First-principles data

Crystal; Space group; System; Theory; LDA energy relative to the mixture of competing phases [meV atom⁻¹]
Rb2HfZr3O9; R3m; compare: mixture; LDA against the same mixture; 52
CoIMgO6; P312, No. 149; compare: mixture; LDA against the same mixture; -50
radium azide; C2/c, No. 15; compare: mixture; LDA against the same mixture; -45
As2Co2Cs; I4/mmm, No. 139; compare: mixture; LDA against the same mixture; -195
TiVC2; I41/amd; compare: mixture; LDA against the same mixture; 29
KNi2Se2; I4/mmm, No. 139; compare: mixture; LDA against the same mixture; 7
CaTmNiGe3; Cmmm; compare: mixture; LDA against the same mixture; 60
lead hafnium oxide; R3c, No. 161; compare: mixture; LDA against the same mixture; 21
Ba3CuO5Sr; Cmcm, No. 63; compare: mixture; LDA against the same mixture; 52
ordered Na0.5Li0.5N3; C2/m, No. 12; compare: mixture; LDA against the same mixture; 11
AlBN2; P21/c, No. 14; compare: mixture; LDA against the same mixture; 155
BiGaO3; Cm, No. 8; compare: mixture; LDA against the same mixture; 3
zinc metasilicate; Cmme, No. 67; compare: mixture; LDA against the same mixture; 49
NaO6VW; P3, No. 143; compare: mixture; LDA against the same mixture; -4
Nb3CN2; P63/mcm; compare: mixture; LDA against the same mixture; 0.0
AsPdY; P-62m, No. 189; compare: mixture; LDA against the same mixture; -37